DFT results

RbHgF2Br in P2_1/m, (010)-oriented surface, slab thickness = 7.3 Å / HSE06 / calculated min. direct gap 3.985 eV
HfPt9Zn2 in P4/mmm, neutral Hf on the Zn site, 24-atom supercell, referenced to the pure elements / GGA-PBEsol / energy of formation -3.13 eV
hcp Ag in P63/mmc, Na substituting for Ag, 1 in 36 / PET-OMat-S (machine-learned potential) / energy of substitution -0.04 eV
Ba2CdB2O6, thin film exposing the (100) face, around 8 angstroms thick, outermost barium swapped out for calcium / r²SCAN / ionisation energy 5.53 eV
Fr2KYBr6 in Fm-3m, (110)-oriented surface, slab thickness = 8.2 Å / r²SCAN / E_vac − E_CBM 1.69 eV
Ca4GeS5, thin film exposing the (100) face, thickness ≈ 9 Å, indices referred to the ordered cell, Pb substituted for the outermost Ca / BLYP / E_vac − E_CBM 2.40 eV
TiRuRhZn in F-43m / GGA-PBEsol / lowest ω_opt(Γ) (< 0 if imaginary) 183.6 cm^-1
WMo3Se8 in P-6m2, Sb substituting for W, 1 in 4 / PET-OMat-S+D3(BJ) (machine-learned potential) / energy of substitution 4.30 eV
Nb8Ni in I4/mmm, (100)-oriented surface, slab thickness = 9.6 Å / HSE06 / WF 3.58 eV
NbTi2Sn2S10 in C2/m / HSE06+D3(BJ) (remark: doubtful: it includes the strain energy of another functional's geometry) / E_f -1.05 eV/atom
iron platinum in C2/m, (100)-oriented surface, slab thickness = 8.6 Å / vdW-DF2 / N(E) within ~0.2 eV of EF 0.860 states/eV per atom / spin polarisation of the electronic states near the Fermi level -62.66 % / highest spin moment of any atom 3.010 μB
neptunium diarsenide in P4/nmm, neutral As vacancy (8-fold site), 24-atom host supercell, As-rich regime / MACE-MPA-0 (machine-learned potential) / energy of formation 1.63 eV
Ti4C2GeSn in P-6m2, Mg substituting for Sn, 1 in 4 / BEEF-vdW / N(E) within ~0.4 eV of EF 0.440 states/eV per atom
YNi4Zn8 in C2/m, Pd dopant on a Ni site, 1 out of 8 / LDA / N(E) within ~0.4 eV of EF 0.511 states/eV per atom
Hf2CuGe in P2_1/m, (010)-oriented surface, slab thickness = 11.2 Å / HSEsol (remark: doubtful: it includes the strain energy of another functional's geometry) / E_surf 2.21 J/m^2
CaCuPtGe2 in I-4m2 / r²SCAN / N(E) within ~0.4 eV of EF 0.419 states/eV per atom